We ran DFT (PBEsol) on CoIrAg (I4mm) and found that its bulk modulus is 194 GPa.
We ran evGW0@r2SCAN on Sb$_{4}$SeTe$_{5}$ (C2/m) and found that its calculated band gap is 0.22 eV.